According to HSE06, a Se-on-Bi antisite defect in kawazulite (Bi<sub>2</sub>Te<sub>2</sub>Se) has an ε(1+/0) − E<sub>v</sub> of 0.26 eV, an E<sub>c</sub> − ε(1+/0) of 0.45 eV, an ε(0/1-) − E<sub>v</sub> of 0.46 eV and an E<sub>c</sub> − ε(0/1-) of 0.25 eV.
According to HSE06, As on Si's site next to a vacancy of O in alpha-quartz SiO2 in P3221 (remark: As_Si–v_O(+3) may not be converged; the host may rearrange around As_Si–v_O(+2); As_Si–v_O(+2) may not be converged; at or just beyond a band edge in HSE06) has an ε(3+/2+) − E<sub>v</sub> of -0.27 eV and an E<sub>c</sub> − ε(3+/2+) of 8.05 eV.
At the HSE06 level, Al on Ti's site in Pb4ZrTi3O12 in I4mm (site 4b at 0 0.5 0.27) (remark: further charges may be stable) shows an ε(1+/1-) − E<sub>v</sub> of 0.20 eV and an E<sub>c</sub> − ε(1+/1-) of 3.13 eV.
At the r2SCAN with HSE06 band edges level, a Zr-on-Te antisite defect in Zr<sub>2</sub>CaTeO<sub>8</sub> in Cmmm (remark: further charges may be stable) shows an ε(1-/2-) − E<sub>v</sub> of 1.12 eV and an E<sub>c</sub> − ε(1-/2-) of 2.82 eV.
At the HSE06 level, a defect pair of Zr-site Ca and Zr-site Sr in m-ZrO<sub>2</sub> (remark: the host may rearrange around Ca_Zr–Sr_Zr(-2)) shows an ε(2-/4-) − E<sub>v</sub> of 2.07 eV and an E<sub>c</sub> − ε(2-/4-) of 3.13 eV.
According to DD-RSH-CAM, a Ta self-interstitial in lutetium tantalum oxide (LuTaO<sub>4</sub>) in I4<sub>1</sub>/a (remark: further charges may be stable; From another starting structure this defect rearranged the whole cell, so a lower form exists, its energies are upper limits, and its levels may be wrong) has an ε(0/1-) − E<sub>v</sub> of 5.75 eV and an E<sub>c</sub> − ε(0/1-) of 1.48 eV.
According to r2SCAN with HSE06 band edges, a missing Sc atom in strontium scandium gallium sulfide (Sr<sub>2</sub>ScGaS<sub>5</sub>) in Cmc2<sub>1</sub> (remark: further charges may be stable) has an ε(1+/1-) − E<sub>v</sub> of 1.16 eV, an E<sub>c</sub> − ε(1+/1-) of 1.77 eV, an ε(1-/3-) − E<sub>v</sub> of 1.57 eV and an E<sub>c</sub> − ε(1-/3-) of 1.36 eV.
At the r2SCAN with HSE06 band edges level, a S-on-Se antisite defect in Mg<sub>3</sub>SeS<sub>2</sub> in Immm shows an ε(1+/0) − E<sub>v</sub> of 0.10 eV and an E<sub>c</sub> − ε(1+/0) of 3.12 eV.
According to r2SCAN with HSE06 band edges, a missing Mg atom in magnesium tin oxide (Mg<sub>6</sub>SnO<sub>8</sub>) in Fm-3m (remark: The perfect crystal gains by a distortion that a defect or a carrier set off in another calculation, so it is probably unstable at 0 K, and these numbers are for the undistorted form) has an ε(1-/2-) − E<sub>v</sub> of 2.01 eV and an E<sub>c</sub> − ε(1-/2-) of 3.56 eV.
At the r2SCAN with HSE06 band edges level, an Ag-on-Ca antisite defect in calcium silver scandium sulfide (CaAgScS<sub>3</sub>) in P2<sub>1</sub>/m shows an ε(0/1-) − E<sub>v</sub> of 0.02 eV and an E<sub>c</sub> − ε(0/1-) of 1.54 eV.
According to HSE06, a missing S atom in BiAgSCl<sub>2</sub> in Cmcm (remark: further charges may be stable) has an ε(2+/0) − E<sub>v</sub> of 1.29 eV, an E<sub>c</sub> − ε(2+/0) of 0.67 eV, an ε(0/2-) − E<sub>v</sub> of 1.37 eV and an E<sub>c</sub> − ε(0/2-) of 0.59 eV.
At the HSE06 level, a defect pair of Au at a substitutional site and the C interstitial in diamond cubic Si (remark: Au_Si–C_i(-1) can rearrange into a lower defect; Au_Si–C_i can rearrange into a lower defect) shows an ε(0/1-) − E<sub>v</sub> of 0.53 eV, an E<sub>c</sub> − ε(0/1-) of 0.61 eV, an ε(1-/2-) − E<sub>v</sub> of 1.03 eV and an E<sub>c</sub> − ε(1-/2-) of 0.11 eV.